Simulation summary

Q: What does ωB97X-D3(BJ) give for the gas-phase silylation Ni(Me-amd)2 + Si2H6 → Ni(Me-amd)(SiH3) + SiH3N(C(CH3)(NCH3))(CH3) (Me-amd: N,N'-dimethylacetamidinate)?
A: The d(Ni-N) for the reacting bond of reactant 1 is 1.92 Å, the Mayer bond index for the Ni-N bond that reacts in the first reactant is 1.21, the q_Hirshfeld(Ni) in the first reactant is 0.18 e, the interatomic distance of the second reactant's Si–Si bond involved in the reaction is 2.33 Å, the MBO of the reacting Si–Si bond in reactant 2 is 0.95 and the reaction-site Si charge in the second reactant from Hirshfeld population analysis is 0.2 e.

Task: estimate the RPBE//r2SCAN+rVV10 result for the reaction Zr(OCH3)2* + F* + Si(CH3)3(OCH3)(g) → Zr(OCH3)3* + SiF(CH3)3(g) at a top Zr atom (originally bonded to 6 F) on β-ZrF₄ (-111) facet (1.80 nm² supercell) (remark: not checked against measurements; a state may be metastable).
Answer: reaction energy of ligand uptake 0.19 eV

Q: What does DFT-HSE06 give for Li on Al's site in alpha-Al2O3 in R-3c (net spin 1 μB at charge -1 and 0 μB at charge -2) (remark: the carrier changes its orbital on the way; from an extrapolated curve; such barriers missed their lab check, and real ones can be far lower)?
A: The classical barrier for hole capture at charge state -2 (configuration-coordinate diagram) is 0.03 eV.

Task: estimate the binary-encounter-Bethe (BEB) theory on G0W0 levels//ωB97X-D3(BJ) result for gaseous CuI2 (name: copper diiodide) (remark: not checked against measurements).
Answer: total electron-impact ionization cross section Q_ion(10 eV) 0.126 Å², total electron-impact ionization cross section Q_ion(12 eV) 1.51 Å², total electron-impact ionization cross section Q_ion(15 eV) 4.02 Å², total electron-impact ionization cross section Q_ion(20 eV) 7.18 Å², total electron-impact ionization cross section Q_ion(30 eV) 11.0 Å² and total electron-impact ionization cross section Q_ion(50 eV) 13.4 Å²

Task: estimate the r2SCAN+rVV10 result for the band of the scissor of NH2 bonded to Hf and Si (3 modes per cell) at the reacting site after the step N-H* + HfBr4 → N-HfBr3* + HBr on β-phase Si₃N₄ (0001) surface with areal densities of 6.0 NH₂/nm² and 6.0 NH/nm² (1.5 nm² surface cell) (remark: such values missed their lab check in r2SCAN+rVV10; the product may have lower forms).
Answer: harmonic band position averaged over modes with intensities as weights 1555 cm-1 and harmonic freq. (deuterated, H → D) 1150 cm-1

Task: estimate the B3LYP-D4/C-PCM result for the fourth transition state in the aqueous cleavage of the Si-N bond of Si(NH2)2(OH)-N(SiH3)2 (a cluster model of silicon nitride) by F⁻ with NH4⁺ (3 further explicit waters, etchant at 1 mol/L, its parts already together, associative path; at this point: 2 H transfers).
Answer: interatomic distance r(Si-N) for the bond to the departing group 2.027 Å and magnitude of the imaginary wavenumber 1027 cm-1

Q: What does detailed balance with unit sticking on rev-vdW-DF2 give for Al(C₂H₅)₂I adsorbed at the Al-terminated γ-TiAl(110) surface (remark: this method missed its lab check on binding energies; some starts fell apart, so it may be short-lived)?
A: The common logarithm of the desorption rate coefficient k_des in s⁻¹ at 200 °C is 2.9.

Task: estimate the DFT-r2SCAN result for an In dangling bond (backed by two P and one O) with added OH near the interface of Al2O3 on In-terminated InP(001) (d = 0.4 Å into InP, measured from interface 1 (Al₂O₃ on the upper, cation-terminated (001) face of InP)) (remark: one site in one model; the passivant also bonds to other atoms; this method missed its lab check).
Answer: O–H separation at charge state 0 0.968 Å, harmonic wavenumber of the O-H stretching vibration for charge state 0 3695 cm-1, anharmonic O-H stretch vibration wavenumber, q = 0 3510 cm-1, harmonic O-D stretch wavenumber at charge state 0 2690 cm-1 and anharmonic ν(O-D), q = 0 2591 cm-1

Q: What does HISS give for interstitial H near the interface of Hf0.5Zr0.5O2/SiO2 on Si(001) (1.7 Å into the amorphous SiO2 from interface 2, the first interface of SiO2 with Hf0.5Zr0.5O2, bonded to 1 O at charge +1, bonded to 2 Hf at charge -1) (remark: one site in one model; shallow levels aren't counted; its depth differs with its charge)?
A: The equilibrium charge state at EF = E_VBM of Si is 1 e and the q at EF = E_CBM of Si is -1 e.

Q: What does r2SCAN+rVV10 give for a C atom (bonded to H and 2 C; one of 4 alike) of intact adsorbed MgCp2 on pristine RuAl(110) (surface concentration Γ = 1.00 nm⁻²) (remark: partly dissociated, with a bond stretched by over 18%; at best metastable, as a reacted form is lower)?
A: The Δz above the uppermost heavy atom of the adsorbate-free surface is 3.1 Å.

Q: What does r2SCAN+rVV10 give for a ferroelectric Pca2_1 Hf₀.₅Zr₀.₅O₂(001) film sandwiched between Ti-terminated TiB₂(0001) electrodes under short-circuit conditions (8 cation planes thick, ordered alloy, AlB2-type TiB2 strained to fit the film, abrupt single-domain model, polarization counted from cubic fluorite, polarized from bottom to top, with one O moved from the film's outermost layer into the electrode at the top interface, one per 79 Å², neutral cell) (remark: not checked against measurements)?
A: The relaxed vacancy–Zr nearest-neighbor distance is 1.98 Å, the relaxed vacancy–O nearest-neighbor distance is 2.45 Å, the relaxed vacancy–Hf nearest-neighbor distance is 1.91 Å, the relaxed distance from the displaced O to its nearest Ti neighbor is 1.91 Å and the relaxed distance from the displaced O to its nearest B neighbor is 1.43 Å.

Q: What does r2SCAN+rVV10 give for Ta at an interstitial site in As₂Se₃ in C2/m (remark: the guest may have taken a host atom's site)?
A: The d_min(Ta–Se), q = +5 is 2.51 Å.

Task: estimate the r2SCAN+rVV10//rev-vdW-DF2 result for SiH₄ adsorbed on a CoSi₂(111) slab, Si-terminated and precovered with 4.0 Cp per nm² (supercell area of 1.49 nm²) (remark: the same calculation in rev-vdW-DF2 missed its lab check on clean surfaces; the layer has a lower arrangement that the search missed).
Answer: adsorption energy, with more negative values meaning stronger binding -0.27 eV

Task: estimate the HISS + one-dimensional multiphonon theory with HSE06 coupling result for Ru replacing Ga in CuAu-I ordered In₀.₅Ga₀.₅As (net spin moment: 0 μB for charge +1, 1 μB for charge 0) (remark: from an extrapolated curve; other routes probably dominate; such values missed their lab check badly, and real capture can be far faster).
Answer: direct nonradiative multiphonon electron capture cross section at T = 300 K, initial charge state +1 7.4e-18 cm²

Task: estimate the RPBE ΔSCF on r2SCAN+rVV10 geometries result for a C atom (bonded to 3 H and C) of intact adsorbed EtSH on bare Cu(100) (coverage 0.99 per nm²) (remark: not checked against measurements; the hole is probably overscreened in this small cell).
Answer: core-level C 1s binding-energy shift (relative to C bonded to 3 H and C in gaseous EtSH, after adding the adsorbate-free surface's work function) -0.89 eV

Task: estimate the DD-RSH-CAM result for interstitial Ru in orthorhombic Sb2Se3 in Pnma (remark: a lower state may be missing; a further charge may be stable; this method missed its lab check).
Answer: lowest thermodynamically stable charge state -2 e

Task: estimate the rev-vdW-DF2//r2SCAN+rVV10 result for the reaction (O)2Al(OiPr)* + H2O → (O)2Al(OH)* + iPrOH (co-reactant's ligand exchange; following O-H* + AlMe2(OiPr) → O-AlMe(OiPr)* + CH4 and then O-H* + O-AlMe(OiPr)* → (O)2Al(OiPr)* + CH4; the grafted Al is bonded to two O, one OH and one Si of the surface) on amorphous SiO2 with 4.1 OH per nm² (1.45 nm² cell) (remark: not checked against measurements; one patch of a glass that a learned potential made).
Answer: reaction energy from separated reactants to separated products 0.26 eV, E(separated products) − E(separated reactants) at the best site found 0.07 eV, energy of reaction with all products still adsorbed, relative to the isolated reactants -1.45 eV and E_des of the gas-phase product 1.71 eV

Q: What does r2SCAN+rVV10 give for one N2 molecule in Al₃O₃N (amorphous) (at rest in the lowest-energy site of one cell, centered 2.11 Å from the nearest atom of the pristine glass, shortest contact N–Al 2.33 Å) (remark: a learned potential made the glass; for the intact gas, which may also react with the glass)?
A: The ω_harm of the guest (highest mode, fixed host) is 2380 cm-1, the 2nd highest harmonic eigenfrequency of the guest with the glass immobilised is 400 cm-1, the 3rd highest harmonic vibrational wavenumber of the guest in the rigid glass is 380 cm-1, the guest harm. vib. freq. (4th highest, glass fixed) is 300 cm-1, the guest harm. vib. freq. (5th highest, glass fixed) is 220 cm-1 and the guest harm. vib. freq. (6th highest, glass fixed) is 130 cm-1.

Task: estimate the HSE06-D3(BJ)//r2SCAN+rVV10 result for the etch step PF3(g) → F (on 2 Ga) + PF2 (on 1 Ga and 1 O), with the surface's Ga-O parted (PF3 breaking its P-F bond) on clean β-Ga₂O₃(010) surface (cell area 1.37 nm²) (remark: the saddle covers only a later part of the step; the surface is metastable, as it has a lower form).
Answer: calculated E_gap (thin slab, incl. surface states, TS) 3.08 eV

Q: What does rev-vdW-DF2 give for Nb(CH₃)₃Cl₂ on NbSi₂(10-12) with Si termination and an H precoverage of 9.8 per nm² (supercell area of 1.53 nm²) (remark: the layer rearranges into a higher form than its reference, and a lower one may exist)?
A: The maximum Nb-C bond length within the adsorbate is 2.60 Å, the internal Nb-H bond length of the adsorbate is 2.20 Å, the internal C-H bond length of the adsorbate is 1.14 Å and the maximum Nb-Cl bond length within the adsorbate is 2.62 Å.

Task: estimate the B3LYP-D4/C-PCM result for the second transition state in the aqueous oxidation of the Si-Si bond of SiH(SiH3)F-SiH3 (a cluster model of silicon) by H2O2 with F⁻ (3 further explicit waters, etchant at 1 mol/L, its parts already together, multistep oxidation; at this point: Si-O forms, Si-Si breaks, O-O breaks and 3 H transfers).
Answer: interatomic distance r(Si-Si) for the bond to the departing group 2.471 Å and magnitude of the imaginary wavenumber 396 cm-1

Q: What does r2SCAN+rVV10 give for the reaction Si-O + NH3 → Si-NH2 + H-O of one molecule with one Si-O bond in Zn₂SiO₄ (amorphous) (one site chosen for a low-lying TS, bond length 1.6 Å, attacked Si neighbors: 4 O, leaving O neighbors: 1 Si + 1 Zn, Si–O–Zn angle: 109°) (remark: a learned potential made the glass; other bonds change too; leaves out any barrier to the bond's final parting; includes a lasting rearrangement of the glass)?
A: The ZPE of the transition state minus that of the free gas and the empty glass is 0.08 eV.

Q: What does RPBE//rev-vdW-DF2 give for the reaction WOCl4* → WCl4* + O* on Si-terminated tetragonal WSi2(112) precovered with 14.5 Si per nm² (1.24 nm² cell) (remark: the barrier may be too high, as the path starts above the reactants' lowest state; the saddle has no imaginary mode on a rigid slab; the search may have missed a lower arrangement of the layer; the clean surface was searched harder than the layer; further bonds break past the saddle)?
A: The TS energy shift, covered minus clean surface, gas-referenced is -0.09 eV.

Task: estimate the LAK on r2SCAN geometries result for an O atom (bonded to 2 Ga and 1 Zn at 1.83 to 2.01 Å) in amorphous gallium zinc oxide with an atomic Ga:Zn ratio of 2:1 (no defects, quench #5) (remark: such values missed their lab check; a learned potential made the glass).
Answer: C_Q(¹⁷O) 4.79 MHz

Q: What does PBEsol on rescaled r2SCAN geometries give for Br at an interstitial site in RhSi in Pnma (Br on the Si site with the host atom pushed off it, p(HBr) = p(H₂) = 1 bar, assuming no compound formation) (remark: not checked against measurements; the lowest interstitial has a host atom off its site, which may take a high barrier to reach; the small cell strains the interstitial, raising its energy)?
A: The base-10 logarithm of the solid solubility of bromine at 100 °C in atoms per matrix atom is -89.0, the base-10 logarithm of the solid solubility of bromine at 400 °C in atoms per matrix atom is -51.6 and the base-10 logarithm of the solid solubility of bromine at 800 °C in atoms per matrix atom is -34.1.

Task: estimate the HSE06 on r2SCAN geometries result for an O atom (of a hydroxyl; neighbours Zn at 1.94 Å (which has 4 O), In at 2.13 Å (3 O); H at 0.979 Å; 0.98 Å from the defect) at interstitial H (charge -1; as a hydroxyl; nearest metals Zn at 2.6 Å, In at 2.7 Å, Ga at 2.8 Å, Zn at 2.8 Å and In at 2.8 Å) in amorphous In-Ga-Zn-O (In:Ga:Zn = 5:1:6) (remark: such values missed their lab check; a learned potential made the glass; it may ionize in a larger cell; metals trap two of the electrons, and in HSE06 such forms are almost never as stable as charge +1; the sign means little, as η is near 1).
Answer: C_Q(¹⁷O) 7.03 MHz and EFG asymmetry parameter η 0.89

Q: What does DFT-r2SCAN give for interstitial H in amorphous In-Si oxide (In:Si = 5:1) (mean over O sites bonded to 1 In + 1 Si) (remark: a learned potential made the glass; not checked against measurements)?
A: The ΔE relative to the O-site average, q = +1 is -0.04 eV.

Task: estimate the LAK on r2SCAN geometries result for a Zn atom (bonded to 4 O; 3.08 Å from the defect) at interstitial H (charge +1; as a hydroxyl; nearest metals Ga at 2.4 Å, Zn at 2.6 Å, Ga at 2.7 Å, Ga at 2.9 Å and Zn at 3.0 Å) in amorphous In-Ga-Zn-O (In:Ga:Zn = 1:3:2) (remark: such values missed their lab check; a learned potential made the glass; the sign means little, as η is near 1).
Answer: ⁶⁷Zn quadrupole coupling constant (C_Q) -8.1 MHz

Q: What does rev-vdW-DF2 with HSE06 band edges give for Fe at an interstitial site in zinc-blende CdS (chemical potentials referenced to the elemental phases) (remark: a lower state may be missing; not checked against measurements)?
A: The energy of defect formation with the Fermi level at the gap centre is 1.49 eV and the equilibrium charge state for a mid-gap Fermi level is 2 e.

Q: What does r2SCAN with half a core hole give for an O atom (neighbours Ga at 1.88 Å (which has 3 O), In at 2.05 Å (5 O), In at 2.18 Å (6 O); 2.96 Å from the defect) at an O vacancy (charge 0; the missing O was bonded to 1 In, 1 Ga and 1 Zn; nearest metals Ga at 1.4 Å, Zn at 1.6 Å, In at 2.1 Å, Zn at 3.3 Å and Zn at 3.4 Å) in amorphous In-Ga-Zn-O (In:Ga:Zn = 5:1:3) (spectral broadening 1 eV, measured ZnO peak used as the energy calibration standard) (remark: such values missed their lab check; a learned potential made the glass)?
A: The O K-edge absorption onset at a cross section of 0.25 Mb is 531.61 eV, the spectral centroid Ec of the oxygen K-edge absorption in the range 528 to 548 eV is 538.36 eV, the 1st peak energy in O K-XANES (of 2 peaks) is 533.8 eV and the O K-edge absorption peak energy (2nd of 2 peaks) is 537.7 eV.

Task: estimate the PBE0-D3(BJ) on r2SCAN+rVV10 geometries result for one He atom in GeO₂ (amorphous) (at one cell's bottleneck, in a ring of 6 Ge and 6 O atoms, centred 2.1 Å from the nearest atom of the undisturbed glass, closest contact He to O 2.43 Å) (remark: not checked against measurements; a learned potential made the glass).
Answer: permeation energy barrier ΔE_perm (top of the easiest pathway through the glass, with the free gas as zero) 0.20 eV and ETS − E_min for diffusion (TS: highest point of the easiest path through the glass, min: lowest-energy site) 0.24 eV

Task: estimate the DFT-HSE06 result for interstitial O near the interface of amorphous Al2O3 on amorphous In3GaZn2O8 (2.4 Å into the amorphous In3GaZn2O8 from interface 1, bonded to 2 Ga + 1 O at charge +2, bonded to 2 Ga + 1 Zn at charge -2) (remark: one site in one model; a metastable level; the glass itself may hold the carrier; not converged with the cell's size; its depth differs with its charge; this method missed its lab check).
Answer: thermodynamic charge-state transition energy (-1/-2) measured from the valence band top of amorphous In₃GaZn₂O₈ 0.92 eV, depth of the (-1/-2) defect level below the conduction band edge of amorphous In₃GaZn₂O₈ 1.34 eV, thermodynamic charge-state transition energy (-1/-2) measured from the valence band top of amorphous Al₂O₃ 0.77 eV and depth of the (-1/-2) defect level below the conduction band edge of amorphous Al₂O₃ 4.67 eV